Calculations on BaGdO₃ (R3̄c, #167) with r²SCAN yield an imaginary part of the interband dielectric function at 0.5 eV of 19, an imaginary part of the interband dielectric function at 0.75 eV of 15, an imaginary part of the interband dielectric function at 1 eV of 6.7, an imaginary part of the interband dielectric function at 1.25 eV of 4.1, an imaginary part of the interband dielectric function at 1.5 eV of 2.5 and an imaginary part of the interband dielectric function at 2 eV of 1.3.
Calculations on Ba₂Sr₃In₅Sn (P6̄m2, #187) with r²SCAN yield an imaginary part of the interband dielectric function at 0.5 eV of 24, an imaginary part of the interband dielectric function at 0.75 eV of 25, an imaginary part of the interband dielectric function at 1 eV of 37, an imaginary part of the interband dielectric function at 1.25 eV of 44, an imaginary part of the interband dielectric function at 1.5 eV of 25 and an imaginary part of the interband dielectric function at 2 eV of 21.
With r²SCAN, we obtain for Sc5CuGa4 (P4/mmm) an imaginary part of the interband dielectric function at 3 eV of 16 and an imaginary part of the interband dielectric function at 5 eV of 9.2.
With r²SCAN, we obtain for Ca₂Au₃In (Fmmm, #69) an imaginary part of the interband dielectric function at 3 eV of 7.0 and an imaginary part of the interband dielectric function at 5 eV of 6.6.
Calculations on La3Ni4In7 (C2/m) with r²SCAN yield an imaginary part of the interband dielectric function at 0.5 eV of 76, an imaginary part of the interband dielectric function at 0.75 eV of 59, an imaginary part of the interband dielectric function at 1 eV of 48, an imaginary part of the interband dielectric function at 1.25 eV of 35, an imaginary part of the interband dielectric function at 1.5 eV of 29 and an imaginary part of the interband dielectric function at 2 eV of 17.
With r²SCAN, we obtain for AgAu6Zn5 (Cmmm) an imaginary part of the interband dielectric function at 3 eV of 8.1 and an imaginary part of the interband dielectric function at 5 eV of 3.9.
Calculations on Ca₂Pd₂Ga₃ (C2/m, #12) with r²SCAN yield an imaginary part of the interband dielectric function at 3 eV of 8.8 and an imaginary part of the interband dielectric function at 5 eV of 5.5.
With r²SCAN, we obtain for Mg₁₂In₃Ga (P4/mmm, #123) an imaginary part of the interband dielectric function at 3 eV of 6.6 and an imaginary part of the interband dielectric function at 5 eV of 1.1.
With r²SCAN, we obtain for GaZr₄N₂S (P6̄m2, #187) an imaginary part of the interband dielectric function at 0.5 eV of 69, an imaginary part of the interband dielectric function at 0.75 eV of 42, an imaginary part of the interband dielectric function at 1 eV of 35, an imaginary part of the interband dielectric function at 1.25 eV of 24, an imaginary part of the interband dielectric function at 1.5 eV of 22 and an imaginary part of the interband dielectric function at 2 eV of 17.
With r²SCAN, we obtain for Sc₆Rh₂Ga (Immm, #71) an imaginary part of the interband dielectric function at 3 eV of 12 and an imaginary part of the interband dielectric function at 5 eV of 8.3.
Calculations on L21 ScPd₂Ga with r²SCAN yield an imaginary part of the interband dielectric function at 3 eV of 8.3 and an imaginary part of the interband dielectric function at 5 eV of 8.8.
With r²SCAN, we obtain for RaAl₄ (I4/mmm, #139) an imaginary part of the interband dielectric function at 3 eV of 18 and an imaginary part of the interband dielectric function at 5 eV of 3.8.